First-principles data

| formula | symmetry | system | theory | remark | maximum zone-center phonon frequency (no LO-TO splitting) [cm⁻¹] |
|---|---|---|---|---|---|
| C₅H₄N₂O₂ | P2₁/m | pressure: 2 GPa | PET-OMAD-S+D3(BJ) (machine-learned potential) | without LO-TO splitting | 3193 |